Sc2RuCo (P4/mmm) / optB86b-vdW (remark: doubtful) / average Fermi velocity: 4.037 10⁵ m/s